| Crystal | Symmetry | Case | Theory | Result |
|---|---|---|---|---|
| Ba2SrAg(100) surface | Pnma | 8.5 Å film | HLE17 | N(E) within ~0.2 eV of E_F 1.383 states/eV per atom |
| Ba4GeTeBr2 | P2/m | - | SevenNet-l3i5 (machine-learned potential) | θ_D^el 145.9 K |